DFT results

α-cristobalite SiO2(101) with 4.9 single silanols per nm², W atom (in CH3F4W; bonded to 4 F and C, and to O of the surface) of the adsorbed product of the step O-WF5* + AlMe3 → O-WMeF4* + AlMe2F (earlier: WF6 binds at O-H and loses F as HF), coverage 0.61 per nm² by PBEsol ΔSCF on r2SCAN+rVV10 geometries (remark: not checked against measurements; the product may have lower forms; less sure, as electrons probably drifted into a level that the hole pulls down; less sure for a transition metal in a compound) → XPS chemical shift of W 4f7/2 vs. W bonded to 6 F in WF6(g) -2.66 eV
Ge(100)-(2×1), with one OH and one H on each dimer, and every OH on the same side of the row, W atom (in F5W; bonded to 5 F, and to O of the surface) of the adsorbed product of the step O-H* + WF6 → O-WF5* + HF, coverage 0.78 per nm² by HSE06 ΔSCF on r2SCAN+rVV10 geometries (remark: not checked against measurements; the product may have lower forms; less sure, as electrons probably drifted into a level that the hole pulls down; less sure for a transition metal in a compound) → XPS chemical shift of W 4f7/2 vs. W bonded to 6 F in WF6(g) -5.17 eV
0.25 ML O(fcc)/Ir(111)-(2×2), W atom (in Cl3OW; bonded to O and 3 Cl, and to O and Ir of the surface) of reacted WOCl4 (split into Cl3OW (on Ir and O) and Cl (on Ir)), at a coverage of 0.98/nm² by RPBE ΔSCF on r2SCAN+rVV10 geometries (remark: not checked against measurements; other products may be lower; less sure for a transition metal in a compound) → work-function-corrected W 4f7/2 binding-energy shift (φ of the adsorbate-free surface added) relative to W coordinated by O and 4 Cl in the free WOCl4 molecule -3.54 eV
bare (010) β-Ga2O3, W atom (in F5W; bonded to 5 F, and to 2 O of the surface) of reacted WF6 (split into F5W (on Ga and O) and F (on Ga)), at a coverage of 0.73/nm² by PBEsol ΔSCF on r2SCAN+rVV10 geometries (remark: not checked against measurements; the surface is metastable, as it has a lower form; other products may be lower; less sure, as electrons probably drifted into a level that the hole pulls down; less sure for a transition metal in a compound) → XPS chemical shift of W 4f7/2 vs. W bonded to 6 F in WF6(g) -2.85 eV
adsorbate-free Al (111) facet, W atom (bonded to 5 Cl, and to 4 Al of the surface) of intact adsorbed WCl5, at a coverage of 0.91/nm² by RPBE ΔSCF on r2SCAN+rVV10 geometries (remark: not checked against measurements; may be in another magnetic state; less sure for a transition metal in a compound) → work-function-corrected W 4f7/2 binding energy shift vs. W with 6 bonded F neighbours in WF6 vapour (Φ of the adsorbate-free surface added) -9.66 eV
hydroxylated rutile SnO2(110) slab, 4.7 terminal OH and 4.7 μ-OH per nm², W atom (in F5W; bonded to 5 F, and to O of the surface) of the adsorbed product of the step O-H* + WF6 → O-WF5* + HF, at a coverage of 0.78/nm² by r2SCAN ΔSCF on r2SCAN+rVV10 geometries (remark: not checked against measurements; the product may have lower forms; less sure, as electrons probably drifted into a level that the hole pulls down; less sure for a transition metal in a compound) → XPS chemical shift of W 4f7/2 vs. W bonded to 6 F in WF6(g) -3.28 eV, final-state contribution to the W 4f7/2 core-level shift relative to W bonded to 6 F in gas-phase WF6 -1.63 eV
adsorbate-free Pd (111) facet, W atom (in F5W; bonded to 5 F, and to 3 Pd of the surface) of the adsorbed product of the step WF6 → WF5* + F*, at a coverage of 0.95/nm² by r2SCAN ΔSCF on r2SCAN+rVV10 geometries (remark: not checked against measurements; the product may have lower forms; less sure for a transition metal in a compound) → work-function-corrected W 4f7/2 binding energy shift vs. W with 6 bonded F neighbours in WF6 vapour (Φ of the adsorbate-free surface added) -6.28 eV, initial-state W 4f7/2 binding energy shift (vs. W bound to 6 F in gaseous WF6, work function of the adsorbate-free surface added) -2.13 eV, final-state (FS) term of the W 4f7/2 CLS (ref. W bound to 6 F in WF6 gas, adsorbate-free surface WF added) -4.15 eV